Calculated properties

With PBE, we obtain for BiOCl (P4/nmm) (on the lattice of YOCl) a mean nearest-neighbour distance of 2.547 Å and a ⟨d_NN⟩ (Bi site, 4-fold coordination) of 2.311 Å.
Calculations on rhombohedral Sn7C3Ge4 (R3m, #160) with PET-MAD-S 1.6 (machine-learned potential) yield a softest optical mode frequency at q = 0 (negative if unstable) of 24.77 cm-1.
With Stillinger-Weber (force field), we obtain for trigonal Zn3SeTe2 (P3m1, #156) (+1% biaxial strain in the (0001) plane) a strain energy of 2.008 meV/atom and an average in-plane normal stress (+ tensile, − compressive) of 1.171 GPa.
With PBEsol, we obtain for rhombohedral ordered Si0.5Ge0.5 (R-3m, #166) (-1.5% biaxial strain in the (11-20) plane, other dimensions held) a mean nearest-neighbour distance of 2.345 Å, a distance from silicon to the closest atom in its first coordination shell of 2.320 Å and a first-shell Si bond distance (max.) of 2.380 Å.
With PBE, we obtain for trigonal ZrTe2O8 (P-3m1, #164) an average electron effective mass of 0.59 m_0.
Calculations on zinc-blende AlP (-2% biaxial strain in the (001) plane) with PET-OMat-S (machine-learned potential) yield a strain energy of 6.920 meV/atom and an average in-plane normal stress (+ tensile, − compressive) of -2.662 GPa.
With PET-OMat-S (machine-learned potential), we obtain for orthorhombic Mn2Ni2N (Cmmm, #65) a softest optical mode frequency at q = 0 (negative if unstable) of -93.63 cm-1.
Calculations on monoclinic ordered PtS0.5Se1.5 (Pm, #6) with PBE+D3(BJ) yield an energy relative to the ordered P21/m structure of 0.888 meV/atom.
With PBEsol, we obtain for monoclinic ordered Zr0.75Ti0.25PtSi (Pm, #6) (+1% biaxial strain in the (001) plane) a cell volume per atom of 15.9 Å³ per atom.
Calculations on tetragonal Ge3C (P-4m2, #115) with PBE yield a softest optical mode frequency at q = 0 (negative if unstable) of 99.68 cm-1.
With r2SCAN, we obtain for tetragonal K2SnBr6 (P4/mnc, #128) a total energy with respect to the Fm-3m structure of -9.82 meV/atom.
With PBEsol, we obtain for hexagonal InTl3C3 (P-6m2, #187) a ρ of 9.333 g cm⁻³, an a-axis lattice constant of 3.870 Å, a c of 10.48 Å and an average Tl-site bond length (first coordination sphere) of 2.336 Å.